Computed values

Compound, Space group, Method, Remark, Calculated band gap [eV], expt.
YMgGa4, "P-6m2, #187", r²SCAN, -, 0.00, -
Co3Al, "Fm-3m, #225", HSE, -, 0.00, -
RbNaAg2Cl4, I222, r2SCAN+rVV10, -, 1.96, -
Bi3AuO6, "P2/m, #10", HSE, -, 2.37, -
MgH2P2O6·4H2O, P-1, HSE, -, 7.13, -
Cs2SrThO4, "P2/m, #10", HSE, -, 3.70, -
BeVF5, C2/c, HSE, -, 3.52, -
La8Co3Pd2, "C2/m, #12", r²SCAN, -, 0.00, -
C14H10O6U, C2/m, HSE, -, 3.11, -
Cs6GaSb3, "P21/m, #11", HSE, -, 1.21, -
Hf4Zr3Ti, "Pmm2, #25", r²SCAN, -, 0.00, -
K3BP2, "C2/c, #15", HSE, -, 2.41, -
SrCa5Br12, "C2/m, #12", HSE, -, 5.76, -
C13H19N3O5, "P21, #4", HSE, -, 4.17, -
As2Se3, P-1, HSE, -, 1.90, As2Se3 (amorphous): optical gap 1.76 eV (Tauc plot)
Pd2GaAl4, "R-3m, #166", r²SCAN, -, 0.00, -
Ba2MnMoO6, R-3m, HSE, -, 1.90, -
PtRhO4, "P2/m, #10", HSE, -, 0.00, -
B2H6, "P21/c, #14", HSE, -, 6.80, -
RbLiHfF6, P-31c, HSE, -, 9.51, -
RbSe6, "C2/c, #15", HSE, -, 0.00, -
C8H16O4, I4, HSE, -, 8.10, -
Ag2Hf(PO4)2, "P-3, #147", HSE, -, 4.74, -
Cs3La2SmS6, "C2/m, #12", HSE, 4f levels left out, 3.22, -
Ru2TaIn, "P4/mmm, #123", r²SCAN, -, 0.00, -
B2TeO6, "P21/c, #14", r²SCAN, -, 4.01, -
Pd8Bi2Se, C2/m, HSE, -, 0.00, -
MoRu3, "Pmmn, #59", HSE, -, 0.00, -
CsCuHfSe2S, Cmcm, HSE, -, 1.35, -
Eu2PBr, "R-3m, #166", HSE, -, 0.57, -
pyrite-type MnTe2, -, HSE, -, 0.46, -
Cs2Sn2O3, "Pnma, #62", HSE, -, 3.41, -